{"formula": "GeSi11", "sg": "Pmm2", "case": "+1% uniaxial strain along [010]", "xc": "PBEsol", "remark": "without LO-TO splitting", "highest zone-center phonon [cm-1]": 503}
{"formula": "ordered Si1.5Ge1.5P4", "sg": "Pm", "xc": "HSE06", "computed band gap [eV]": 0.0}
{"formula": "Ta2O5 (tantala)", "sg": "Cmmm", "case": "Cmmm starting structure", "xc": "r2SCAN", "remark": "without LO-TO splitting", "highest zone-center phonon [cm-1]": 858}
{"formula": "wurtz-stannite Li2CdSnS4", "case": "biaxially strained by +3.6% in the (001) plane, cell otherwise fixed", "xc": "PBEsol", "mean distance to the nearest neighbour [Å]": 2.450, "shortest distance from Li to its first shell of neighbours [Å]": 2.467, "longest distance from Li to its first shell of neighbours [Å]": 2.554}